Calculated properties

- Na3HgTl (R3m, no. 160): DFT-r2SCAN E_f -0.2 eV/atom
- SnNbS2 (P6_3/mmc, no. 194): r2SCAN+rVV10 E_f -1.0 eV/atom
- La3O4Br (R-3m, no. 166): DFT-r2SCAN E_f -3.5 eV/atom
- Zr4HCl4 (R3m, no. 160): r2SCAN+rVV10 E_f -1.5 eV/atom